Calculated properties

TASK gives a V_O–2F complex near the interface of SiO$_2$ on the polar Al$_{0.25}$Ga$_{0.75}$N faces (interface 1, a-SiO$_2$ on the metal face of Al$_{0.25}$Ga$_{0.75}$N(0001), 1.0 Å into the SiO$_2$) (remark: one site in one model; shallow levels aren't counted) a charge state with the lowest formation energy at every Fermi level in the Al$_{0.25}$Ga$_{0.75}$N gap of 0.00 e.